Calculations on the Ge_Zr-Ge_Zr complex in monoclinic ZrO2 (P2_1/c, monoclinic) (charge +1, spin 1/2, about Ci symmetry, nucleus: Zr with 7 O at 2.01 to 2.31 Å, 2.26 Å from the atom with the most spin, mean of 2 alike) with DD-PBE0 on HSE06 geometries (remark: the isotropic part lacks core polarization) yield a ⁹¹Zr anisotropic hyperfine coupling constant b (A∥ = a + 2b) of -0.95 MHz.